First-principles data

1. zincblende BN, Si-vacancy pair (SiB–VB), charge +1, spin 3/2, about Cs symmetry, nucleus: B with 4 N at 1.52 to 1.57 Å, 4.13 Å from the atom with the most spin, mean of 2 alike: HSE06 quadrupole coupling eQVzz/h of ¹¹B 0.42 MHz, field-gradient asymmetry η 0.16, net spin on the atom (in its Voronoi cell) -0.005 electrons, net s spin on the atom (in its PAW sphere) -0.004 electrons, net p spin on the atom (in its PAW sphere) -0.011 electrons